With r2SCAN with HSE06 band edges, we obtain for interstitial Fe in Zn4SeS3 (P-43m) (an ordered alloy) (remark: a lower state may be missing; less sure for a partly filled d or f shell; a charge may not be stable; an unsure finite-size correction; the host's gap may be too narrow) a triple donor level (3+/2+) above E_v of 0.11 eV and a triple donor level (3+/2+) below E_c of 2.92 eV.

Calculations on the sulfur–aluminum complex (S_Ge–Al_Ge) in germanium (most stable geometry for each charge state) with DD-r2SCAN yield an acceptor level (0/-) above E_v of 0.60 eV, a pressure dependence of the (0/-1) level above E_V, d(E_T − E_V)/dP of -7 meV/GPa and a shift per unit pressure of the (0/-1) trap depth measured from the conduction band edge, E_C − E_T of 56 meV/GPa.

With HSE, we obtain for gallium replacing tin in rutile tin dioxide (net magnetization 2 μB (q = +1), 1 μB (q = 0), metastable geometry for q = 0) a donor level (+/0) above E_v of 0.40 eV and a donor level (+/0) below E_c of 2.46 eV.

With HSE, we obtain for sodium replacing barium in rhombohedral barium titanate (remark: the host's gap is unsure; not checked against measurements) a transition level (+/-) above E_v of 0.84 eV and a transition level (+/-) below E_c of 3.32 eV.

Calculations on the vacancy–phosphorus complex (v_N–P_Si) in beta-silicon nitride (nitrogen site having 3 silicon neighbours, mean distance 1.74 Å, excess of spin-up over spin-down worth 1 μB at charge -1 and 0 μB at charge -2) with HISS (remark: one charge is never the lowest (negative U); this method missed its lab check) yield a double acceptor level (-/2-) above E_v of 4.80 eV and a double acceptor level (-/2-) below E_c of 1.82 eV.

With r²SCAN, we obtain for the vacancy–phosphorus complex (v_Si–P_Si) in α-quartz silica (net magnetization 1 μB (q = 0), 0 μB (q = -1), metastable geometry for q = 0) (remark: this method missed its lab check) an acceptor level (0/-) above E_v of 1.79 eV and an acceptor level (0/-) below E_c of 4.82 eV.

Calculations on lithium replacing bismuth in BiSbTe3 (P2/m) (alloy with an ordered atomic arrangement) with r2SCAN+rVV10 with HSE06 band edges + a hydrogenic model with r2SCAN's band mass (remark: an unsure finite-size correction; spin-orbit coupling matters here, and is left out; this method missed its lab check) yield an acceptor level (0/-) above E_v of 0.00 eV, an acceptor level (0/-) below E_c of 0.60 eV, a double acceptor level (-/2-) above E_v of 0.00 eV and a double acceptor level (-/2-) below E_c of 0.60 eV.

Calculations on a vacancy of O next to a vacancy of O in monoclinic HfO2 (P21/c) (on the O site with 4 Hf neighbours at a mean 2.20 Å and the O site with 4 Hf neighbours at a mean 2.20 Å, net spin 0 μB at charge -2 and 1 μB at charge -3) with HSE (remark: the spin is unsure) yield a triple acceptor level (2-/3-) above E_v of 5.64 eV and a triple acceptor level (2-/3-) below E_c of 0.08 eV.